Calculated properties

crystal & symmetry & case & theory & result \\
\hline
Nb3Au2 & I4/mmm & - & OFR2 & electronic density of states near the Fermi level (within about 0.4 eV) 0.662 states/eV per atom \\
tetragonal Ga$_2$In$_3$As$_2$Sb$_3$(100) surface & I-4m2, no. 119 & 8.7 Å thick film & DFT (r2SCAN) & surface energy 0.48 J/m^2 \\